Computed values

Task: estimate the PBEsol ΔSCF on HSE06 geometries result for an Al atom (bonded to 6 O at 1.92 to 2.01 Å; 1.0 Å into the amorphous Al2O3 from the interface) in a stack of o-Hf0.5Zr0.5O2(100)/a-Al2O3 heterostructure (remark: atoms' shifts narrowly missed their lab check; one small model of the interface; the alloy is an ordered stand-in; the frozen core made Al's shifts 12% off in test molecules).
Answer: Al 2p core-level shift with respect to the mean binding energy in the a-Al2O3 interior 0.18 eV, ΔE_B(Al 2p, initial state) relative to the amorphous Al2O3 interior mean 0.46 eV and final-state (relaxation) component of the Al 2p chemical shift referenced to the mean peak position inside the amorphous Al2O3 -0.28 eV